Computed values

With DFT-r2SCAN, we obtain for Cd2Hg6SSeTe6 in Pm a ΔH_mix relative to Cd₈SSeTe₆ (Pmm2) and Hg₈SSeTe₆ (Pmm2) of 3.428 meV/atom.